rhombohedral indium gallium zinc oxide (ZnInGaO$_{4}$) in R3m, #160, Fe substitutional on In, ordered model, charge +1, 4 unpaired electrons, no free-carrier scattering, 1e20 defects/cm³, averaged over directions; HSE06 (partly with r2SCAN force constants) + T-matrix and Boltzmann transport (remark: the same calculation in r2SCAN missed its lab check on dopants that give free carriers; the defect's scattering is probably a little low; leaves out scattering by the defect's spin or reorientation; the change in the bonds probably reaches beyond the atoms calculated; the real, disordered material conducts heat much less well); lattice thermal conductivity at 200 K 34.0 W/(m K); lattice thermal conductivity at 400 K 15.2 W/(m K); lattice thermal conductivity at 600 K 9.86 W/(m K)